formula & symmetry & system & functional & remark & result & observed \\
\hline
ScCu3O6 & Cmmm & -1% uniaxial strain along [010] & r2SCAN meta-GGA & - & longest distance from Cu to its first shell of neighbours 2.002 Å; mean transverse strain 0.319 % & - \\
B2 NiMn & Pm-3m & +1% biaxial strain in the (001) plane & DFT-LDA & - & net moment 2.09 μB per atom & - \\
ScPt2Ni & I4/mmm & - & DFT (PBEsol) & - & density 13.97 g/cm³; mean distance to the nearest neighbour 2.739 Å; lattice constant a 3.913 Å; lattice constant c 7.665 Å; mean distance from the Sc site to its 12 nearest neighbours 2.748 Å & - \\
NpSn$_{3}$ & Pm$\bar{3}$m & +4.5% biaxial strain in the (001) plane & HISS & - & calculated band gap 0.00 eV & unstrained NpSn3 (Pm-3m): band gap 0 eV (a metal, no gap) \\
InB$_{3}$N$_{4}$ & Amm2 & +1.5% biaxial strain in the (010) plane & TPSS & doubtful & mean electron mass 0.32 electron masses & - \\
Hf$_{2}$Nb$_{2}$B$_{3}$ & C2/m & -1% biaxial strain in the (001) plane & r2SCAN meta-GGA & - & longest distance from B to its first shell of neighbours 2.404 Å; strain normal to the (001) plane 0.669 % & - \\
WO$_{3}$ & Pbcn & at 12 GPa & HSE06 hybrid DFT & - & calculated smallest direct gap 3.031 eV & WO3 (P21/c) at ambient pressure: smallest direct gap 3.5 eV (direct optical gap, photoelectrochemical) \\
Cu$_{2}$Te & Cmcm & +2% biaxial strain in the (010) plane & r2SCAN+D4+SOC & - & density of states within about 0.2 eV of the Fermi level 0.403 states/eV per atom; energy relative to the unstrained cell 2.058 meV/atom; mean in-plane stress, positive in tension 0.816 GPa & - \\
HfCr3Al2C2 & P3m1 & - & r2SCAN meta-GGA & - & volume 12.2 Å³ per atom & - \\
Au$_{3}$Cu$_{2}$ & R$\bar{3}$m & - & r2SCAN+SOC & - & density of states within about 0.2 eV of the Fermi level 0.295 states/eV per atom & - \\
WCuAl & Imma & - & DFT-LDA & - & density of states within about 0.2 eV of the Fermi level 0.343 states/eV per atom & - \\
Cd$_{2}$Pb$_{2}$SSe$_{3}$ & P3m1 & - & DFT (PBEsol) & - & mean electronic relative permittivity 8.121; long-wavelength refractive index (mean over directions) 2.850 & - \\
HfTaGe & P4/nmm & - & DFT (PBEsol) & - & density of states within about 0.2 eV of the Fermi level 0.352 states/eV per atom & - \\
CdZn$_{3}$Se$_{4}$ & P$\bar{4}$m2 & - & PET-OMat-S (machine-learned potential) & - & energy of formation -0.68 eV per atom & - \\
MgNb$_{2}$C & R3m & - & r2SCAN meta-GGA & - & volume 16.0 Å³ per atom & - \\
Ga$_{5}$Au$_{2}$SnSb & Imm2 & - & DFT (PBEsol) & - & volume 21.7 Å³ per atom & - \\